DFT results

When B on In's site next to interstitial H in zinc-blende InP (space group F-43m) (charge 0, spin 1/2, about C3v symmetry) is calculated with HSE06 hybrid DFT (remark: this charge is never the stable one), the net spin on all the B atoms is 0.13 electrons, the net spin on all the H atoms is 0.12 electrons, the net spin on all the In atoms is 0.07 electrons and the net spin on all the P atoms is 0.67 electrons. We ran PBEsol on HSE06 geometries on the complex formed by C replacing B and C replacing B in c-boron nitride (Q = +1, S = 1/2, point group ~Cs) and found that its net spin on all the B atoms is 0.20 electrons, its net spin on all the C atoms is 0.53 electrons and its net spin on all the N atoms is 0.27 electrons.